Computed values

When a bilayer of WSiGeN4 (N-Si-N-W-N-Ge-N from the bottom) on WSiGeN4 (N-Ge-N-W-N-Si-N from the bottom) in AbBcBbA AbBcBbA stacking (site order: bottom to top, uppercase = anion) is calculated with optB86b-vdW (remark: not checked against measurements), the energy vs. the AbBcBbA BcCaCcB stacking is 65.58 meV per unit cell and the interlayer spacing d (between the facing atomic planes) is 3.496 Å.